DFT results

Task: estimate the HISS result for AuScBa2O6 (Fm-3m, cubic) (fixed Ba2YAuO6 cell).
Answer: computed smallest direct gap 3.415 eV

Task: estimate the HSE06+D3 result for AsSeCl (P3m1, trigonal) (under 1 GPa).
Answer: lattice parameter a 3.673 Å, lattice parameter c 5.968 Å, density ρ 4.509 g/cm^3, mean NN distance 2.603 Å, minimum distance from Se to its nearest neighbors 2.561 Å and longest center-to-vertex distance in the Se coordination polyhedron 2.561 Å